Simulation summary

PBE with saddles predicts that polycrystalline Al containing 0.3% Ca (grain size 50 nm, Σ5(310) boundaries) has an activation energy for self-diffusion in the solute-decorated grain boundary of 1.06 eV, a grain-interior solute concentration of 0.045 at%, a segregation energy (E_segr) of -1.43 eV and a decimal logarithm of the life in hours of 3.35.